Task: estimate the PBEsol result for the band of the symmetric N-C stretch of CH3 bonded to N (2 modes per cell) at the reacting site after the step O-Mo(NMe2)3* → O-MoH(NMe2)2* + MeN=CH2 (earlier: Mo(NMe2)4 binds at O-H and loses NMe2 as HNMe2) on SiO2(101) (α-cristobalite, 4.9 single silanols/nm²) (1.6 nm² cell) (remark: such values missed their lab check in r2SCAN+rVV10; the product may have lower forms).
Answer: harmonic wavenumber (intensity-weighted mean) 945 cm-1